(110)-oriented Cs₂Sb surface (Pnma), film thickness 8.8 Å / HSE06 hybrid DFT (remark: doubtful: it includes the strain energy of another functional's geometry) / surface energy per unit area: 0.22 J/m^2
L21 TaCo₂Al, zinc-on-cobalt substitution (ZnCo), site fraction 1/16 / DFT-LDA / density of states within about 0.4 eV of the Fermi energy: 0.726 states/eV per atom / spin polarization ratio near the Fermi energy: -9.75 % / total magnetization of the cell: 11.96 μB / highest spin moment of any atom: 0.822 μB
VPt₃ (Pm3̄m), aluminum-on-platinum substitution (Al_{Pt}), site fraction 1/24 / optPBE-vdW (remark: doubtful: it includes the strain energy of another functional's geometry) / substitutional energy: -1.09 eV
Al2WO6 (P-31m), (11-20) surface, 4.8 Å film / r2SCAN meta-GGA / surface energy per unit area: 1.37 J/m^2
Cr12SnSi3 (Fm-3) / DFT (PBEsol) / bulk modulus B: 249 GPa
orpiment (As₂S₃) (P2₁/c), cadmium-on-arsenic substitution (CdAs) (site 2 of 2), site fraction 1/16 / HSE06+D3(BJ) / calculated widest gap in the density of states around EF: 1.277 eV / calculated highest occupied to lowest unoccupied eigenvalue gap: 0.963 eV / total magnetization of the cell: 1 μB / highest spin moment of any atom: 0.288 μB; vs experimental value: undoped As2S3 (monoclinic, P21/c): band gap = 2.5 eV
MoPt₃ (P4/mmm), manganese-on-molybdenum substitution (MnMo), site fraction 1/9 / vdW-DF-C09 (remark: doubtful: the result may owe much to the strain of another method's geometry) / total magnetization of the cell: 3.432 μB / highest spin moment of any atom: 3.428 μB
Zr₆CuAs₂, (101̄0) slab, around 13 Å in thickness, indices relative to the ordered structure's axes, outermost Zr exchanged for Nb / DFT (PBEsol) / mean nearest-neighbour (NN) spacing: 2.706 Å / vertical height h between the lowest and highest atoms: 10.63 Å / dNN between a substituted site and the rest of the film: 2.702 Å
Ca2LaTaO6 (R-3), Mo substituting for Ta, 1 in 7 / optB88-vdW (remark: doubtful: it includes the strain energy of another functional's geometry) / substitutional energy: 4.13 eV
Ag12In2Sn (I4/m) / PET-OMat-S (machine-learned potential) / heat of formation: -0.04 eV atom⁻¹
Sc₅PtNi₄ (P4/mmm) / DFT (PBEsol) / density of states within about 0.2 eV of the Fermi energy: 0.706 states/eV per atom
Zr₅Sn₃C (P6₃/mcm), indium-on-tin substitution (InSn), site fraction 1/12 / HSE06 hybrid DFT / density of states within about 0.4 eV of the Fermi energy: 0.456 states/eV per atom
AuNbS₃ (P2₁/m), 2D form, 2-layer / r²SCAN+rVV10 / E_vac − E_CBM: 5.54 eV
ZrTaC₂ (P4/nmm) / r²SCAN+SOC / V/N: 12.0 Å³ per atom
(101̄0)-oriented Rh₅Co surface (P3̄m1), film thickness 9.2 Å / AM05 / electron work function: 4.58 eV
ScNiCu (I4mm) / HSE06 hybrid DFT / density of states within about 0.4 eV of the Fermi energy: 0.492 states/eV per atom
AlSb (P42/mnm), (100) surface, 11.2 Å film / HISS+SOC / E_vac − E_CBM: 4.66 eV; vs experimental value: AlSb (zincblende, F-43m): electron affinity = 3.6 eV (300 K)
K₃AgH₄ (Imm2) / M05 / median energy of optical excitations: 6.960 eV
(100)-oriented CaMgZn₂Al surface (I4̄m2), film thickness 8.4 Å / MVS / electron work function: 3.45 eV
SrCu₂O₃ (Cmmm), chlorine-on-oxygen substitution (ClO) (6-fold site), site fraction 1/18 / HSE06 hybrid DFT / density of states within about 0.4 eV of the Fermi energy: 0.251 states/eV per atom
RuCo₄Cu₉ (P6̄m2) / MACE-MPA-0 (machine-learned potential) / heat of formation: 0.15 eV atom⁻¹
MoCr4 (I4/m), (110) surface, 9.1 Å film / BEEF-vdW / calculated band gap Eg: 0.00 eV
(100)-oriented Pd₃Se surface (Cmcm), film thickness 3.8 Å / TM / electron work function: 4.44 eV
SnSTe (I4₁md), arsenic-on-tellurium substitution (AsTe), site fraction 1/8 / AM05 / density of states within about 0.4 eV of the Fermi energy: 0.338 states/eV per atom
LiVN₂ (I4̄2d), tin-on-vanadium substitution (Sn_{V}), site fraction 1/10 / r2SCAN meta-GGA / lattice parameter a: 4.646 Å / cell length c: 8.511 Å / average distance from the dopant site to its 4 nearest neighbors: 2.039 Å / volumetric strain based on volume per atom: 2.138 %
AgTaCl6 (R-3), Au substituting for Ag, 1 in 4 / r2SCAN meta-GGA / lattice parameter a: 6.299 Å / cell length c: 17.36 Å / average distance from the dopant site to its 6 nearest neighbors: 2.718 Å / volumetric strain based on volume per atom: -0.332 %
NbV₂Cr₂₁ (C2/m) / r2SCAN meta-GGA / density of states within about 0.4 eV of the Fermi energy: 0.579 states/eV per atom / formation energy referenced to the P4/mmm phases of VCr₇ and NbCr₇: 3.240 meV per atom
As₂O₃, neutral oxygen-site vacancy (VO) (site 1 of 3) in a sheet, O-rich environment, 20 atoms per supercell / r²SCAN+rVV10 (remark: doubtful: it includes the strain energy of another functional's geometry) / energy of formation: 3.16 eV
NbMo2Al8 (C2/m), (100) surface, 13.6 Å film / HSE12s / calculated band gap Eg: 0.00 eV
stannite Cu₂ZnGeSe₄ / r²SCAN+rVV10 / calculated highest occupied to lowest unoccupied eigenvalue gap: 0.114 eV
TlIO₃ (R3m), neutral thallium-site vacancy (VTl), 45-atom supercell / r2SCAN meta-GGA / mean outward relaxation of the nearest neighbours around the defect: 0.369 Å / greatest distance moved by any host atom: 0.666 Å
BaCuNiF6 (C2) / HSE06 hybrid DFT / calculated band gap Eg: 4.21 eV